First-principles data

When an O vacancy occupied by a single H atom in amorphous In-Ga-Zn-O (In:Ga:Zn = 1:3:2) (-1 charge state, H–Zn and H–Ga bond lengths 1.57 and 1.94 Å, shortest H···O distance 2.48 Å) is calculated with r2SCAN (remark: a learned potential made the glass; this method's wavenumbers just missed their lab check), the highest hydrogen mode frequency, harmonic is 1725 1/cm and the net atomic charge of H from Bader analysis is -0.44 e. We ran r2SCAN on an O vacancy occupied by a single H atom in amorphous In-Ga-Zn-O (In:Ga:Zn = 1:2:1) (+1 charge state, H–Ga and H–In bond lengths 1.64 and 2.35 Å, shortest H···O distance 2.76 Å) (remark: a learned potential made the glass; this method's wavenumbers just missed their lab check) and found that its highest hydrogen mode frequency, harmonic is 1527 1/cm and its net atomic charge of H from Bader analysis is -0.47 e. When H interstitial in amorphous InGaZnO₄ (cooling rate 3 K/ps) (-1 charge state, H–In and H–Ga bond lengths 1.79 and 2.14 Å, shortest H···O distance 2.45 Å) is calculated with r2SCAN (remark: a learned potential made the glass; this method's wavenumbers just missed their lab check), the highest hydrogen mode frequency, harmonic is 1563 1/cm and the net atomic charge of H from Bader analysis is -0.44 e. When interstitial H in amorphous Ga-Zn oxide (Ga:Zn = 2:1) (charge -1, with H bonded to Zn at 1.63 Å, Zn at 1.67 Å, and 2.41 Å from the nearest O) is calculated with r2SCAN (remark: a learned potential made the glass; this method's wavenumbers just missed their lab check), the highest hydrogen mode frequency, harmonic is 1733 1/cm and the net atomic charge of H from Bader analysis is -0.43 e.